DFT results

With rev-vdW-DF2, we obtain for the polar AbA BcB configuration of parallel bilayer MoSe2 (P = 4 GPa along the layer normal, ABC notation starting at the bottom, uppercase for anion sites) (remark: not checked against measurements) a dipole potential step (upper vacuum relative to lower vacuum) of -97.8 mV, an interlayer shear mode (SM) frequency for rigid layers of 27.8 1/cm, an interlayer breathing mode of rigid layers of 47.7 1/cm, a splitting between the two highest valence bands at K of 112 meV and an atom-averaged electrostatic potential of the upper layer minus that of the lower layer of -92.7 mV. Calculations on a 4-layer stack of BN in Ab Ca Ac Ca stacking (site letters run upward through the stack, cations lowercase and anions uppercase) with HSE06-D3(BJ) on r2SCAN+rVV10 geometries (remark: not checked against measurements) yield a dipole potential step (upper vacuum relative to lower vacuum) of -113.8 mV and a vertical 2D polarization (up is positive) of -1.008 pC/m. Calculations on a two-quintuple-layer α-In2Se3 slab with stacking sequence AcBbA-BcCaB and both tetrahedral sides adjoining the van der Waals gap (biaxial strain of +4%, stacking sequence read from the bottom up, capital letters denote anions) with rev-vdW-DF2 (remark: not checked against measurements) yield a dipole potential step (upper vacuum relative to lower vacuum) of 19.2 mV, an interlayer shear mode (SM) frequency for rigid layers of 13.4 1/cm, an interlayer breathing mode of rigid layers of 21.3 1/cm and an atom-averaged electrostatic potential of the upper layer minus that of the lower layer of 18.0 mV. Calculations on a bilayer of α-In2Se3-type In2S3 (fourfold side down) in AbBcA CbBaC stacking (site letters run upward through the stack, cations lowercase and anions uppercase) with HSE06-D3(BJ) on r2SCAN+rVV10 geometries (remark: not checked against measurements; a layer's own planes slip at some shifts, so it may keep its form only by symmetry) yield a dipole potential step (upper vacuum relative to lower vacuum) of -3357.2 mV. Calculations on a 5-layer stack of WSe2 in AbA BcB CbC BcB CbC stacking (site letters run upward through the stack, cations lowercase and anions uppercase) with HSE06-D3(BJ) on r2SCAN+rVV10 geometries (remark: not checked against measurements) yield a dipole potential step (upper vacuum relative to lower vacuum) of -44.9 mV and a vertical 2D polarization (up is positive) of -0.398 pC/m. With rev-vdW-DF2, we obtain for an AbA-CbC-stacked bilayer of Janus WSSe (S-W-Se, bottom to top) on MoSe2 (sites labeled bottom to top, uppercase for anions and lowercase for cations, strained to the same lattice parameter) (remark: not checked against measurements) a dipole potential step (upper vacuum relative to lower vacuum) of 647.4 mV, an interlayer shear mode (SM) frequency for rigid layers of 13.2 1/cm and an interlayer breathing mode of rigid layers of 26.4 1/cm. With HSE06-D3(BJ) on r2SCAN+rVV10 geometries, we obtain for a stack of α-In2Se3-type Ga2Se3 (fourfold side up), α-In2Se3-type Ga2Se3 (fourfold side down) and α-In2Se3-type Ga2Se3 (fourfold side down) (bottom to top) in AcBbA BaAcB AbBcA stacking (site letters run upward through the stack, cations lowercase and anions uppercase) (remark: not checked against measurements) a dipole potential step (upper vacuum relative to lower vacuum) of -1263.9 mV and a vertical 2D polarization (up is positive) of -11.191 pC/m. Calculations on a 5-layer stack of MoS2 in AbA CaC AbA BaB AcA stacking (site letters run upward through the stack, cations lowercase and anions uppercase) with HSE06-D3(BJ) on r2SCAN+rVV10 geometries (remark: not checked against measurements) yield a dipole potential step (upper vacuum relative to lower vacuum) of -51.9 mV and a vertical 2D polarization (up is positive) of -0.460 pC/m. Calculations on a bilayer of PtSSe (S-Pt-Se from the bottom) on H-MoTe2 in AbA AcB stacking (sites labeled bottom to top, uppercase for anions and lowercase for cations, strained to the same lattice parameter) with rev-vdW-DF2 (remark: not checked against measurements) yield a dipole potential step (upper vacuum relative to lower vacuum) of 483.1 mV.